Calculated properties

[SCAN] HfZrAl4 [F-43m]: cell volume per atom = 17.2 Å³ per atom
[r2SCAN+D3(BJ)-ATM] Ag7Cu3 [C2/m, No. 12], pressure: 8 GPa: density of states within about 0.2 eV of the Fermi energy = 0.246 states/eV per atom